DFT results

r²SCAN predicts that PtPd2Au [P4/mmm] has a volume of 16 A^3/atom.
PET-MAD-S 1.6 (machine-learned potential) gives ordered In0.25Al0.75As0.5Sb0.25P0.25 [Pm] a volume of 25 A^3/atom.